Calculated properties

## MoRuRhPt (space group Pmmm, No. 47)
HSEsol results
volume: 14 Å^3/atom